Computed values

| formula | symmetry | case | theory | minimum Cu–Ga interatomic distance in charge state +1 [Å] |
|---|---|---|---|---|
| zinc-blende gallium antimonide | F-43m | interstitial Cu atom (Cu_i) | DFT-HSE06 | 2.57 |